Calculated properties

crystal & symmetry & method & remark & result \\
\hline
CoGdSi₂ & Cmcm, #63 & DFT-PBE & - & atomic volume 16.6 Å3/atom \\
Zr₃UN₄ & R-3m, #166 & DFT (r2SCAN) & the magnetic order is undecided & magnetization M 0.25 μB/atom \\